Computed values

## intermetallic Ru2RhAl3 (P4/mmm)
DFT (r2SCAN) results
reflectance at 450 nm: 40 %
reflectance at 550 nm: 36 %
reflectance at 633 nm: 40 %
reflectance at 650 nm: 43 %

## MgPdAl (Pnma)
DFT (r2SCAN) results
reflectance at 450 nm: 46 %
reflectance at 550 nm: 69 %
reflectance at 633 nm: 73 %
reflectance at 650 nm: 73 %

## Y6PdSe2S3 (C2/m)
DFT (r2SCAN) results
reflectance at 450 nm: 23 %
reflectance at 550 nm: 43 %
reflectance at 633 nm: 57 %
reflectance at 650 nm: 59 %

## intermetallic NiRuSn4 (I4/mcm)
DFT (r2SCAN) results
reflectance at 450 nm: 49 %
reflectance at 550 nm: 49 %
reflectance at 633 nm: 47 %
reflectance at 650 nm: 47 %

## intermetallic Sc4Rh2Cu (R-3m)
DFT (r2SCAN) results
reflectance at 450 nm: 36 %
reflectance at 550 nm: 43 %
reflectance at 633 nm: 55 %
reflectance at 650 nm: 57 %

## MnFePd6 (P4/mmm)
DFT (r2SCAN) results
reflectance at 450 nm: 63 %
reflectance at 550 nm: 58 %
reflectance at 633 nm: 61 %
reflectance at 650 nm: 63 %

## intermetallic Sr3Ca12Zn (P4/mmm)
DFT (r2SCAN) results
reflectance at 450 nm: 58 %
reflectance at 550 nm: 75 %
reflectance at 633 nm: 77 %
reflectance at 650 nm: 77 %

## intermetallic LuPdSn (P-62m)
DFT (r2SCAN) results
reflectance at 450 nm: 43 %
reflectance at 550 nm: 49 %
reflectance at 633 nm: 60 %
reflectance at 650 nm: 61 %

## ZrTaMn2Ir2Al2 (P-4m2)
DFT (r2SCAN) results
reflectance at 450 nm: 43 %
reflectance at 550 nm: 46 %
reflectance at 633 nm: 48 %
reflectance at 650 nm: 48 %

## yttrium nitride (Y4N3) (I4/mmm)
DFT (r2SCAN) results
reflectance at 450 nm: 28 %
reflectance at 550 nm: 19 %
reflectance at 633 nm: 23 %
reflectance at 650 nm: 22 %

## Ta2BP (P63/mmc)
DFT (r2SCAN) results
reflectance at 450 nm: 45 %
reflectance at 550 nm: 45 %
reflectance at 633 nm: 50 %
reflectance at 650 nm: 51 %

## intermetallic BaPdPtSn (R3m)
DFT (r2SCAN) results
reflectance at 450 nm: 40 %
reflectance at 550 nm: 48 %
reflectance at 633 nm: 50 %
reflectance at 650 nm: 51 %

## intermetallic ZrPt12In3 (P4/mmm)
DFT (r2SCAN) results
reflectance at 450 nm: 59 %
reflectance at 550 nm: 66 %
reflectance at 633 nm: 62 %
reflectance at 650 nm: 61 %

## intermetallic Cu3Au2Zn4 (C2/m)
DFT (r2SCAN) results
reflectance at 450 nm: 59 %
reflectance at 550 nm: 64 %
reflectance at 633 nm: 78 %
reflectance at 650 nm: 81 %

## ZrCoPt2 (P4/mmm)
DFT (r2SCAN) results
reflectance at 450 nm: 59 %
reflectance at 550 nm: 59 %
reflectance at 633 nm: 61 %
reflectance at 650 nm: 60 %

## intermetallic La2Pt9In (Cmmm)
DFT (r2SCAN) results
reflectance at 450 nm: 57 %
reflectance at 550 nm: 63 %
reflectance at 633 nm: 63 %
reflectance at 650 nm: 63 %

## lanthanum nickel palladium carbide (La2NiPdC) (P4/mmm)
DFT (r2SCAN) results
reflectance at 450 nm: 45 %
reflectance at 550 nm: 54 %
reflectance at 633 nm: 52 %
reflectance at 650 nm: 51 %

## intermetallic Mg2ZrIn4Sn (I4/mmm)
DFT (r2SCAN) results
reflectance at 450 nm: 70 %
reflectance at 550 nm: 72 %
reflectance at 633 nm: 71 %
reflectance at 650 nm: 70 %

## HfTiZnC (R3m)
DFT (r2SCAN) results
reflectance at 450 nm: 47 %
reflectance at 550 nm: 38 %
reflectance at 633 nm: 48 %
reflectance at 650 nm: 49 %

## intermetallic Sc2HfGa (P4/mmm)
DFT (r2SCAN) results
reflectance at 450 nm: 46 %
reflectance at 550 nm: 49 %
reflectance at 633 nm: 55 %
reflectance at 650 nm: 56 %

## intermetallic Zr3Rh4Sn (Pm)
DFT (r2SCAN) results
reflectance at 450 nm: 49 %
reflectance at 550 nm: 52 %
reflectance at 633 nm: 49 %
reflectance at 650 nm: 50 %

## intermetallic NbCo2Pd (P4/mmm)
DFT (r2SCAN) results
reflectance at 450 nm: 69 %
reflectance at 550 nm: 67 %
reflectance at 633 nm: 67 %
reflectance at 650 nm: 67 %

## intermetallic Sc2Zn6Sn3 (P-62m)
DFT (r2SCAN) results
reflectance at 450 nm: 65 %
reflectance at 550 nm: 65 %
reflectance at 633 nm: 66 %
reflectance at 650 nm: 67 %

## yttrium iron carbide (YFe2C2) (Fddd)
DFT (r2SCAN) results
reflectance at 450 nm: 43 %
reflectance at 550 nm: 54 %
reflectance at 633 nm: 52 %
reflectance at 650 nm: 51 %

## Hf4ZnGeC2 (P-6m2)
DFT (r2SCAN) results
reflectance at 450 nm: 44 %
reflectance at 550 nm: 50 %
reflectance at 633 nm: 51 %
reflectance at 650 nm: 49 %

## Hf2Ni9Sn (P4/mmm)
DFT (r2SCAN) results
reflectance at 450 nm: 54 %
reflectance at 550 nm: 62 %
reflectance at 633 nm: 65 %
reflectance at 650 nm: 66 %

## LaPd2BiAs (P4/nmm)
DFT (r2SCAN) results
reflectance at 450 nm: 46 %
reflectance at 550 nm: 49 %
reflectance at 633 nm: 46 %
reflectance at 650 nm: 45 %

## intermetallic Zr2RhGa2 (C2/m)
DFT (r2SCAN) results
reflectance at 450 nm: 47 %
reflectance at 550 nm: 48 %
reflectance at 633 nm: 52 %
reflectance at 650 nm: 53 %

## intermetallic Y2Pt4ZnSn3 (P-4m2)
DFT (r2SCAN) results
reflectance at 450 nm: 38 %
reflectance at 550 nm: 40 %
reflectance at 633 nm: 51 %
reflectance at 650 nm: 52 %

## LaPtGeSi2 (I4mm)
DFT (r2SCAN) results
reflectance at 450 nm: 54 %
reflectance at 550 nm: 55 %
reflectance at 633 nm: 54 %
reflectance at 650 nm: 54 %

## intermetallic BaLa8Co4 (I4/m)
DFT (r2SCAN) results
reflectance at 450 nm: 57 %
reflectance at 550 nm: 56 %
reflectance at 633 nm: 59 %
reflectance at 650 nm: 59 %

## hafnium nitride (Hf3N2) (R3m)
DFT (r2SCAN) results
reflectance at 450 nm: 33 %
reflectance at 550 nm: 47 %
reflectance at 633 nm: 53 %
reflectance at 650 nm: 52 %